First-principles data

| crystal | space group | functional | result | measured |
|---|---|---|---|---|
| cubic SrTiO3 | Pm-3m | GGA-PBEsol | lowest optical phonon at the zone centre (negative if imaginary) -73.29 cm⁻¹; mean electronic relative permittivity 6.303; long-wavelength refractive index (mean over directions) 2.510; birefringence (extraordinary less ordinary index) 0.000 | electronic permittivity = 6.1 (refractive index squared), refractive index = 2.3977 (at 610 nm); SrTiO3 (phase not stated): size of the birefringence = 0.001 (single crystal, 99% 18O-substituted, ferroelectric, approximate low-temperature maximum, zero field, rotating analyzer) |
| BiRuZr | No. 189 | PET-OMat-S (machine-learned potential) | lowest optical phonon at the zone centre (negative if imaginary) -69.70 cm⁻¹ | - |
| Br2Ge3I4 | No. 164 | rev-vdW-DF2 | lowest optical phonon at the zone centre (negative if imaginary) 15.08 cm⁻¹ | - |
| PbSi2C2Sn | P3m1 | PET-OMat-S (machine-learned potential) | lowest optical phonon at the zone centre (negative if imaginary) 23.67 cm⁻¹ | - |